crystal & symmetry & case & method & remark & result \\
\hline
hexagonal NbS$_{2}$ & P$\bar{6}$m2, No. 187 & two-dimensional structure, 4 ML & DFT-LDA & - & N(E) within ~0.2 eV of E$_{F}$ 0.865 states/eV per atom \\
tetragonal SrAuCuGe$_{2}$ & I$\bar{4}$m2, No. 119 & - & r2SCAN+SOC & - & N(E) within ~0.2 eV of E$_{F}$ 0.310 states/eV per atom \\
cubic AuInSn(110) surface & F$\bar{4}$3m, No. 216 & 9.3 Å slab & hybrid DFT (HSE06) & - & N(E) within ~0.2 eV of E$_{F}$ 0.262 states/eV per atom \\
Pt4In & Imma & (001) surface, 20.8 Å film & HISS & - & N(E) within ~0.2 eV of E$_{F}$ 0.448 states/eV per atom \\
trigonal HfZrCN(11$\bar{2}$0) surface & P3m1, No. 156 & 8.0 Å slab & AM05 & - & N(E) within ~0.2 eV of E$_{F}$ 0.378 states/eV per atom \\
monoclinic Ag$_{4}$Cu$_{3}$(100) surface & C2/m, No. 12 & 9.4 Å slab & hybrid DFT (HSE06) & - & N(E) within ~0.2 eV of E$_{F}$ 0.235 states/eV per atom \\
AuAg2In & P-3m1 & (11-20) surface, 9.1 Å film & hybrid DFT (HSE06) & - & N(E) within ~0.2 eV of E$_{F}$ 0.287 states/eV per atom \\
NdCu2In & Fm-3m & (110) surface, 4.7 Å film & PBEsol+SOC & - & N(E) within ~0.2 eV of E$_{F}$ 1.926 states/eV per atom; largest atomic spin magnetic moment 3.235 μB; maximum absolute local orbital moment 2.154 μB \\
YScIrZn & F-43m & - & r2SCAN+SOC & - & N(E) within ~0.2 eV of E$_{F}$ 0.531 states/eV per atom; average v$_{F}$ 5.288 10⁵ m/s \\
LaYGeSe & R3m & (11-20) surface, 6.3 Å film & HSE12s & - & N(E) within ~0.2 eV of E$_{F}$ 0.710 states/eV per atom \\
tetragonal LaCu$_{2}$GaSn & P4/nmm, No. 129 & - & PBEsol+D3(BJ) & doubtful & N(E) within ~0.2 eV of E$_{F}$ 0.454 states/eV per atom \\
Pd$_{2}$AsTe & - & (11$\bar{2}$0) thin film, approx. thickness 8 Å, S instead of the outermost Te & DFT (PBEsol) & doubtful & N(E) within ~0.2 eV of E$_{F}$ 0.461 states/eV per atom \\